Simulation summary

When six-layer hexagonal barium ruthenium trioxide(10-11) (outermost layer BaO, subsurface Ba$_{2}$O$_{6}$) is calculated with r²SCAN, the work function is 3.0 eV.